DFT results

| Crystal | Space group | System | Method | Remark | Surface energy [J/m²] |
|---|---|---|---|---|---|
| HfCo2P2(11-20) | P-3m1, trigonal | 12.7 Å thick film | GGA-PBEsol | - | 2.18 |
| Ta2VO6(100) | P4_2/mnm, tetragonal | 9.5 Å thick film | r²SCAN+rVV10 | not the ground state | 1.65 |
| Sc4Au3In(11-20) | R-3m, rhombohedral | 12.0 Å thick film | r2SCAN meta-GGA | - | 1.15 |
| Rh2CoSn(100) | I4/mmm, tetragonal | 4.0 Å thick film | GGA-PBEsol | - | 1.90 |
| LiNbIrAl | F-43m | (110) surface, 6.5 Å film | MACE-MPA-0+D3(BJ) (machine-learned potential) | - | 2.56 |
| RuCu5(100) | C2/m, monoclinic | 7.7 Å thick film | HSE06 hybrid DFT | doubtful: it includes the strain energy of another functional's geometry | 1.53 |
| ordered Zr0.5Ti1.5N(010) | Amm2, orthorhombic | 10.4 Å thick film | DFT-LDA | doubtful: it includes the strain energy of another functional's geometry | 2.48 |
| SrHN | Cmcm | (001) surface, 16.3 Å film | r2SCAN meta-GGA | - | 0.37 |
| ordered MgS0.2Te0.8(100) | I-4m2, tetragonal | 4.5 Å thick film | GGA-PBEsol | doubtful: the cells may differ in a second way, such as a distortion that only some of them made, so their differences needn't come from the stated change | 0.34 |
| Ba8ZnGa2(010) | C2/m, monoclinic | 8.6 Å thick film | GGA-PBEsol | - | 0.46 |
| SrMg2Au(110) | Cmcm, orthorhombic | 4.1 Å thick film | BEEF-vdW | doubtful: it includes the strain energy of another functional's geometry | 0.69 |
| ordered In0.25Al0.75P(010) | Cm, monoclinic | 5.9 Å thick film | PET-OMat-S (machine-learned potential) | - | 0.75 |
| TaRh2Al(100) | I4/mmm, tetragonal | 10.1 Å thick film | r2SCAN meta-GGA | - | 2.50 |
| BaOsCoO6(11-20) | P312, trigonal | 5.1 Å thick film | GGA-PBEsol | - | 0.68 |
| TiPd(110) | P4/mmm, tetragonal | 9.9 Å thick film | HSE06 hybrid DFT | doubtful: it includes the strain energy of another functional's geometry | 2.00 |
| KAuC2(110) | P4/mmm, tetragonal | 12.0 Å thick film | HSE12 | doubtful: it includes the strain energy of another functional's geometry | 0.14 |
| Y3Pd3Ag2(10-11) | P6_3/mcm, hexagonal | 8.8 Å thick film | r2SCAN meta-GGA | - | 1.27 |
| Mg3Y3Rh2Zn(10-10) | P-62m, hexagonal | 12.8 Å thick film | HSE06 hybrid DFT | doubtful: it includes the strain energy of another functional's geometry | 1.16 |
| RuTlF6(11-20) | R-3m, rhombohedral | 15.5 Å thick film | SCAN+rVV10 | doubtful: it includes the strain energy of another functional's geometry | 0.16 |
| La2NiSb | Pnma | (010) surface, 11.2 Å film | SevenNet-0 (machine-learned potential) | - | 0.73 |
| MgCd2S2Se(100) | Imm2, orthorhombic | 4.1 Å thick film | GGA-PBEsol | - | 0.40 |
| BaZrNb2O8(10-10) | P-3m1, trigonal | 5.1 Å thick film | GGA-PBEsol | - | 1.67 |
| In2Se | P63/mmc | (0001) surface, 22.5 Å film | PET-OMat-S (machine-learned potential) | - | 0.17 |
| ScTaCo2Bi2(110) | Pmn2_1, orthorhombic | 7.7 Å thick film | GGA-PBEsol | - | 1.84 |
| Nb2W2Mo3 | C2/m | (100) surface, 14.9 Å film | PET-OMat-S (machine-learned potential) | - | 2.92 |
| TaNbMoMn | P4mm | (110) surface, 13.2 Å film | r²SCAN+rVV10 | doubtful: the cells may be in different spin or electronic states, so their differences needn't come from the stated change | 3.15 |
| AuCu | I41/amd | (101) surface, 10.3 Å film | rev-vdW-DF2 | doubtful: it includes the strain energy of another functional's geometry | 1.63 |
| Zr6C3O2(110) | C2/m, monoclinic | 14.1 Å thick film | DFT-LDA | doubtful: it includes the strain energy of another functional's geometry | 2.95 |
| delafossite ScAgO2 | R-3m | (11-20) surface, 4.8 Å film | r²SCAN+D3(BJ) | - | 1.48 |
| Mo5Al3(001) | I4/mcm, tetragonal | 4.4 Å thick film | r2SCAN meta-GGA | - | 2.30 |
| ErPdGa(001) | Pnma, orthorhombic | 3.8 Å thick film | MACE-MPA-0 (machine-learned potential) | - | 1.13 |
| Ti4VGa5(110) | P4/mmm, tetragonal | 5.8 Å thick film | r2SCAN meta-GGA | doubtful: the cells may be in different spin or electronic states, so their differences needn't come from the stated change | 1.48 |